DFT results

Vanadium (V, which isn't a vacancy) on Ti's site in rutile TiO2 (P42/mnm) (charge -1, spin 1, about D2h symmetry, nucleus: Ti with 6 O at 1.93 to 2.00 Å, 3.57 Å from the atom with the most spin, mean of 4 alike) was studied in DD-PBE0 on HSE06 geometries (remark: not checked against measurements), where its quadrupole coupling constant eQV_zz/h for titanium-47 equals -19.5 MHz.